Computed values

ωB97M-V//r2SCAN+rVV10 run on W(NtBu)2(NMe2)2 adsorbed on α-cristobalite SiO2(101) with 4.9 F per nm², associative (non-dissociative) adsorption at 0.61 nm⁻² (remark: not checked against measurements) finished: adsorption energy (negative if bound) = -0.73 eV
r2SCAN with half a core hole run on amorphous oxide of In and Ga in the atomic ratio 1:2, O atom (neighbours Ga at 1.87 Å (which has 4 O), Ga at 1.88 Å (4 O), Ga at 1.97 Å (4 O)), defect-free, melt-quenched sample 8, broadened by 1 eV, energy scale aligned to the experimental peak of ZnO (remark: not checked against measurements; a learned potential made the glass) finished: maximum cross-section σ_max of the 1st of 2 O K-edge absorption peaks = 1.62 Mb, oxygen K-edge photoabsorption cross section at peak 2 of 2 = 0.47 Mb
ωB97X-D3(BJ) run on intermediate of the gas-phase ligand exchange Ru(Me-amd)2(CO)2 + BCl3 → Ru(Me-amd)Cl(CO)2 + BCl2N(C(CH3)(NCH3))(CH3), singlet, with both the old and the new bonds; Me-amd: N,N'-dimethylacetamidinate finished: Ru–N separation for the bond that undergoes scission in the reaction = 2.15 Å, Ru-N Mayer bond order (bond broken by the reaction) = 0.40, B–Cl separation for the bond that undergoes scission in the reaction = 1.96 Å, B-Cl Mayer bond order (bond broken by the reaction) = 0.79, Ru–Cl distance (bond formed in the reaction) = 2.41 Å, Mayer bond index of the Ru-Cl bond that the reaction creates = 0.61
DFT-PBEsol run on interstitial F at the MoSi2(110)/TaN(0001) coincidence interface (tetragonal MoSi2, N-terminated WC-type TaN), interfacial solute density of one atom per 0.71 nm², 4:9 surface cells in coincidence at 0.1°, TaN side strained by 2.8% and 2.5% (remark: the same calculation in r2SCAN missed its lab check; an idealized interface, with no sites tried inside the TaN; the fracture surfaces are metastable) finished: change in ideal work of separation per segregant atom, Rice-Wang thermodynamic model, segregant on the TaN fracture surface (negative if embrittling) = -2.64 eV
RPBE on rescaled r2SCAN geometries run on Cu3Al (Pmmn), isolated 0.42 nm thick (100) slab, a shorter than b, 2 atomic layers, 300 K, current along [010] (remark: not checked against measurements) finished: ballistic conductance per unit width for a Fermi level shift of -0.2 eV = 4.81 G₀/nm, ballistic conductance per unit width for a Fermi level shift of -0.1 eV = 5.52 G₀/nm, ballistic conductance per unit width for a Fermi level shift of +0.1 eV = 6.37 G₀/nm, ballistic conductance per unit width for a Fermi level shift of +0.2 eV = 6.61 G₀/nm
r2SCAN ΔSCF run on amorphous oxide of In and Zn in the atomic ratio 1:2, random atom, in the absence of defects (remark: not checked against measurements; a learned potential made the glass) finished: ΔBE(O 1s) vs. the defect-free film's O mean, avg. of the 6 sites bonded to 3 In + 1 Zn = 0.01 eV, ΔBE(O 1s) vs. the defect-free film's O mean, avg. of the 19 sites bonded to 1 In + 3 Zn = 0.06 eV, mean O 1s core-level binding-energy shift over the 3 sites bonded to 4 Zn (relative to the O mean in the defect-free film) = 0.35 eV, mean Zn 2p binding energy of 14 sites minus that of all Zn atoms in the defect-free film = 0.11 eV, XPS binding-energy shift of Zn 2p from the zinc average in the defect-free film (lowest value among 14 sites) = -0.16 eV, maximum ΔE_B(Zn 2p) over 14 sites, referenced to the mean for Zn in the defect-free film = 0.66 eV
r2SCAN+rVV10 run on hydrogenated amorphous silicon carbonitride (SiCN:H) with 21% H (modelled as Si46N32C26H28), reaction Si-H + H2 → Si-H + H2 of one molecule with one Si-H bond, at one 1.46 Å bond picked as typical, with the attacked Si bonded to 1 H and 3 N, and the leaving H to 1 Si (remark: the glass is a bond-switching model; this glass's gap and easiest reactions may be those of defects; an exchange, so it measures only a rearrangement of the glass) finished: ZPE-corrected minus uncorrected reaction energy (relative to the free gas and the empty glass, by-product released to the gas phase) = 0.00 eV
PBEsol ΔSCF on r2SCAN geometries run on 4H-SiC (P63mc), Ga on Si's site next to P on Si's site, 4H polytype, charge 0, on the Si site with 4 C at 1.89 to 1.90 Å and the Si site with 4 C at 1.88 to 1.89 Å, atom: C with 1 P at 1.78 Å, 2 Si at 1.88 Å and 1 Ga at 2.03 Å, 1.8 Å from the defect (remark: such values missed their lab check) finished: C 1s BE shift referenced to the same crystallographic site in the pristine host = 0.24 eV, C 1s core-level shift with respect to the site-averaged pristine bulk value = 0.27 eV